DFT results

When the (11-20) surface plane of SrZrO2 (space group R3m, #160) (film 7.3 angstroms in thickness) is calculated with HSE06 (remark: doubtful), the CBM depth below vacuum is 2.33 eV.
We ran rev-vdW-DF2 on a 2D form of 1T-TiSSe (2 ML) and found that its mean density of states in a window of roughly ±0.2 eV centred on EF is 0.231 states/eV per atom.
We ran PBE on the (110) surface plane of TiNbSi4 (space group F222, #22) (film 8.3 angstroms in thickness) and found that its mean density of states in a window of roughly ±0.2 eV centred on EF is 0.469 states/eV per atom.
We ran RPBE on a Se_N center (site 3 of 6) in ordered Ga0.5Al0.5N (space group P3m1, #156) (site fraction 1/24) (remark: doubtful: it includes the strain energy of another functional's geometry) and found that its substitution energy E_sub is 4.01 eV.
We ran GFN1-xTB (tight binding) on Ge5C (space group P3m1, #156) and found that its mean density of states in a window of roughly ±0.4 eV centred on EF is 0.147 states/eV per atom.
When the (11-20) surface plane of ordered Mg0.25Zn0.75O (space group R3m, #160) (film 4.8 angstroms in thickness) is calculated with LDA, the CBM depth below vacuum is 4.28 eV.
We ran PBEsol on a (110)-cut slab of indium phosphide (InP) (≈8 Å thick, P → Sb substitution at the outermost P sites) and found that its CBM depth below vacuum is 3.81 eV.
When the (001) surface plane of RbBiO2 (space group C2/c, #15) (film 10.1 angstroms in thickness) is calculated with PBEsol, the calculated bandgap is 2.05 eV.
When NaLiTa2O6 (space group R3, #146) is calculated with SevenNet-l3i5 (machine-learned potential), the bulk modulus B is 104 GPa.
We ran TPSS on the (110) surface of Li3Sb (space group Fm-3m) (18.5 Å film) and found that its CBM depth below vacuum is 2.93 eV. Experiment gives Li3Sb (hexagonal, P63/mmc) an electron affinity of 2.9 eV (n-type photocathode).
When NaLi3TiSe4 (space group P-43m, #215) is calculated with HSE06, the calculated bandgap is 3.18 eV.
We ran r2SCAN on a V_Si^0 center (site 1 of 2) in ordered Si0.75Ge0.25O2 (space group Cmmm, #65) (24 atoms per supercell, pure elements as reference) and found that its defect formation enthalpy ΔHf is 14.99 eV.
When the (11-20) surface plane of TaNbC (space group P3m1, #156) (film 7.8 angstroms in thickness) is calculated with PBE, the vacuum work function is 3.50 eV.
We ran r²SCAN+rVV10 on a Nb_W center (next to 6 S) in WSSe (space group P-6m2, #187) (site fraction 1/8) (remark: doubtful: it includes the strain energy of another functional's geometry) and found that its substitution energy E_sub is -1.06 eV.
When the (100) surface plane of K3PtO2 (space group P42/mnm, #136) (film 9.4 angstroms in thickness) is calculated with PBE, the vacuum work function is 2.48 eV.
When a P_S center in a sheet of Nb2CS2 (with 25% phosphorus) is calculated with BLYP, the mean density of states in a window of roughly ±0.4 eV centred on EF is 0.360 states/eV per atom.
We ran HSE06@PBE on the (11-20) surface of HgZnS2 (space group R3m) (5.9 Å film) and found that its CBM depth below vacuum is 3.98 eV.
When LuSi2NbO8 (space group I-4m2) is calculated with HSE06, the calculated bandgap is 4.36 eV.
When the (110) surface plane of TiMo (space group C2/m, #12) (film 3.9 angstroms in thickness) is calculated with LDA, the calculated bandgap is 0.00 eV.
We ran PBE on a (11-20)-cut slab of titanium (Ti) (thickness t ≈ 9 Å) (remark: doubtful) and found that its mean density of states in a window of roughly ±0.2 eV centred on EF is 1.103 states/eV per atom.
We ran LDA on MgZn2-type W2Ni3Si and found that its mean density of states in a window of roughly ±0.4 eV centred on EF is 0.945 states/eV per atom.
We ran PBE+D3(BJ) on the (10-10) surface plane of InGaAl2O6 (space group P-3m1, #164) (film 8.2 angstroms in thickness) and found that its CBM depth below vacuum is 4.45 eV.
We ran revPBE on the (110) surface plane of Mg2PdZn (space group P4/mmm, #123) (film 9.1 angstroms in thickness) and found that its mean density of states in a window of roughly ±0.2 eV centred on EF is 0.368 states/eV per atom.
When In2HfSiO7 (space group Cm, #8) is calculated with PBE (remark: doubtful: it includes the strain energy of another functional's geometry), the E_mix (ref. In2Hf2O7 and In2Si2O7, both C2/m) is 0.531 meV/atom.
We ran r2SCAN on the (100) surface plane of LaCo2Ge2 (space group I4/mmm, #139) (film 6.0 angstroms in thickness) and found that its calculated bandgap is 0.00 eV.
We ran PBEsol on CuAu-ordered InGaSb2 (space group P-4m2) and found that its average volume per atom is 31.5 Å³/atom.
We ran PBEsol on a F_i^0 center in ordered Sc0.8In0.2N (space group R-3m, #166) (30 atoms per supercell, pure elements as reference) and found that its defect formation enthalpy ΔHf is 0.91 eV.
We ran BLYP on the (11-20) surface plane of AlB2-type ThAl2 (film 4.4 angstroms in thickness) and found that its vacuum work function is 3.62 eV.
We ran PBEsol on rock-salt AlP (space group Fm-3m) and found that its bulk modulus B is 110 GPa. Experiment gives AlP (F-43m) a bulk modulus of 95 GPa.
We ran PBEsol on the (001) surface plane of ordered W0.5Mo0.5 (space group P21/m, #11) (film 20.5 angstroms in thickness) and found that its mean density of states in a window of roughly ±0.2 eV centred on EF is 0.653 states/eV per atom.
We ran r²SCAN+rVV10 on the (101) surface plane of cobalt distannide (CoSn2) (space group I4/mcm, #140) (film 4.1 angstroms in thickness) and found that its calculated bandgap is 0.00 eV.
When the (11-20) surface plane of wurtzite aluminum antimonide (film 8.8 angstroms in thickness) is calculated with PBE, the CBM depth below vacuum is 3.78 eV. When AlSb (zincblende, F-43m) is measured, the electron affinity is 3.65 eV.